Calculated properties

Within HSE, Al₈Sb₅As₃ [No. 146] (remark: doubtful: it includes the strain energy of another functional's geometry) is found to have an energy of mixing from AlAs and AlSb in the Pa-3 structure of 29.60 meV/atom.